When the reaction SiCl2(g) + Cl* → SiCl3* (insertion in a surface bond) at a surface Si atom that is rebonded to a step on Cl/Si(001)-(2×1) with rebonded SB-type steps (4.73 nm² cell) is calculated with HSE06-D3(BJ)//r²SCAN+rVV10 (remark: not checked against measurements), the reactant adsorption energy (negative if bound) is -0.90 eV and the energy of the product relative to the separated reactants is -2.15 eV.
When the reaction OH* + CF3COOH → O2CCF3* + H2O (surface group's replacement) on silanol-terminated SiO₂(101) in the α-cristobalite structure, α_OH = 4.9 OH/nm² (single silanols only) (1.63 nm² cell) is calculated with ωB97M-V//r²SCAN+rVV10 (remark: not checked against measurements), the reactant adsorption energy (negative if bound) is -0.85 eV, the reaction energy after desorption of the gaseous product, relative to the separated reactants is 0.08 eV, the E(separated products, best site found) − E(separated reactants) is -0.01 eV, the reaction energy to the adsorbed product state, referenced to the separated reactants, before desorption is -0.45 eV and the energy of desorption of the gaseous product is 0.53 eV.